InGaSeTe in #160 by DFT (LDA) (remark: doubtful) → shear modulus (Hill average) 16.94 GPa, Young's modulus (Hill average) 42.36 GPa, elastic constant C11 71.75 GPa, elastic constant C12 21.30 GPa, elastic constant C13 13.49 GPa, elastic constant C33 33.82 GPa
Hf$_{2}$ZrTiO$_{8}$(010) surface in #35, 6.8 Å thick film by DFT (PBE) → ionization energy 7.31 eV